Calculated properties

crystal  symmetry  system  functional  remark  result
CuZn  No. 166  +1.5% biaxial strain in the (111) plane  PBEsol  -  electronic density of states near the Fermi level (within about 0.4 eV) 0.254 states/eV per atom
Ca₃Au₂AgIn₃  No. 189  (101̄0)-oriented surface, 13.7 Å thin film  r²SCAN+SOC  doubtful: it includes the strain energy of another functional's geometry  surface energy per unit area 0.95 J/m2